r2SCAN+rVV10 gives a normal As–As bond in the vicinity of the GaAs(001)/Al$_2$O$_3$ interface (GaAs with As termination) (1.5 Å into the GaAs from interface 2, the lower As-terminated (001) face of GaAs against Al2O3, total charge 0, reaction: As-As + H2O → As-OH + H-As) (remark: one path at one site in one model; may include a change elsewhere in the stack; more than one step, with one saddle converged; not checked against measurements) an energy of the transition state relative to the neutral site alone and H2O in the gas of 1.09 eV.
r2SCAN+rVV10 gives an ordinary Al–O bond near the interface between the Al$_2$O$_3$ film and the Ge(001) surface (0.9 Å into the amorphous Al2O3 from interface 1, the upper (001) face of Ge against Al2O3, total charge 0, reaction: Al-O + H2O → Al-OH + H-O) (remark: one path at one site in one model; an end point may not be fully relaxed; more than one step, with one saddle converged; not checked against measurements) an energy of the transition state relative to the neutral site alone and H2O in the gas of -0.07 eV.